Calculated properties

1. fluorinated bixbyite In2O3(111) with 3.4 bridging F per nm², recoil ejection of F from the surface, outward normal impulse on an outermost fluorine atom bound to the surface via 2 indium neighbors, 1.78 nm² simulation cell at 0 K: r2SCAN molecular dynamics (remark: not checked against measurements; the fragment may still share charge with the slab where its flight was stopped; from the kinematics of one elastic head-on hit from behind, so not a sputtering threshold) lowest helium ion kinetic energy that can impart the threshold recoil 8.89 eV, lowest neon ion kinetic energy that can impart the threshold recoil 5.12 eV, lowest argon ion kinetic energy that can impart the threshold recoil 5.85 eV, lowest krypton ion kinetic energy that can impart the threshold recoil 8.48 eV, lowest xenon ion kinetic energy that can impart the threshold recoil 11.6 eV, minimum incident electron energy to transfer the threshold recoil energy 42.5 keV